Calculated properties

CrSSe, 2D sheet, with the lattice vectors of VSSe / PBE / magnetization M 0.7 μ_B/atom
SrCaMn2O6 (P4/mmm) / PBEsol (remark: not the ground state) / density 5.225 g cm⁻³ / mean nearest-neighbour distance 2.031 angstrom / cell length a 5.314 angstrom / lattice parameter c 3.754 angstrom / average distance from the Mn site to its 6 nearest neighbors 1.878 angstrom
GaAlO3 (R3m, rhombohedral) / PBE / conduction-band effective mass 0.28 mₑ
TaWMo3N5 (P3m1, trigonal) / PET-OMAD-S (machine-learned potential) / C44 109.4 GPa
ZnAl2Se2Te2 (C2, monoclinic) / PBEsol / computed minimum direct band gap 1.403 eV
TaTi3Si3Ge (Pm), +3.6% shear strain between [100] and [010] / AM05 / average DOS within approximately ±0.2 eV of the Fermi level 0.599 states/eV per atom
In3GaAs2Sb2 (Cm, monoclinic), (010) biaxial strain, ε = +1.2% / PET-OMat-S (machine-learned potential) / V/N 32 Å³ per atom
ZrTa2C3 (P-3m1), +3.6% biaxial strain in the (0001) plane / PBEsol / average DOS within approximately ±0.4 eV of the Fermi level 0.283 states/eV per atom / ΔE vs. the undeformed cell 50.53 meV/atom / ⟨σ∥⟩ (tension positive) 19.25 GPa
ZrGe2SiO8 (Cmmm, orthorhombic), (001) biaxial strain, ε = -1.6% / HSE06@PBE / computed minimum direct band gap 4.135 eV
ordered In1.5Ga0.5O3 (R3, rhombohedral) / PBEsol / V/N 12 Å³ per atom
InScO3 (P6_3/mmc, hexagonal), with the lattice vectors of InGaO3 / PBEsol / computed minimum direct band gap 2.955 eV
TaTiO4 (Cmmm, orthorhombic), (100) biaxial strain, ε = +1.5% / WC / average DOS within approximately ±0.2 eV of the Fermi level 0.541 states/eV per atom / spin polarization near the Fermi level 59.77 % / highest spin moment of any atom 0.529 μB
WMo2Ni2 (C2/m, monoclinic) / PET-OMat-S (machine-learned potential) / V/N 14 Å³ per atom
Ba3Ti2SnO9 (P4/mmm) / r2SCAN / conduction-band effective mass 0.71 mₑ
HfZrGe2O8 (I-4m2, tetragonal) / LDA / mh* (harmonic average over directions) 2.268 mₑ
MgBeCl4, sheet / PBE / mean nearest-neighbour distance 2.336 angstrom / thickness t measured between outermost atomic centres 2.666 angstrom / cell length a 3.464 angstrom / unit cell dimension b 6.041 angstrom / average distance from the Be site to its 6 nearest neighbors 2.325 angstrom